hafnium mononitride (HfN) (space group P63mc, hexagonal) was studied in GGA-PBEsol, where its DOS within ~0.2 eV of EF equals 0.695 states/eV per atom, its average band velocity magnitude at EF equals 3.880 10⁵ m/s and its ΔE relative to P63/mmc equals 506.5 meV atom⁻¹.